Simulation summary

RaAl2Ge2 (space group No. 139), face: (0 0 1), rich: Ge by r²SCAN → surface energy of the most stable (001) termination in the Ge-rich limit 0.53 J m⁻², (001) work function (most stable termination, Ge-rich limit) 1.25 eV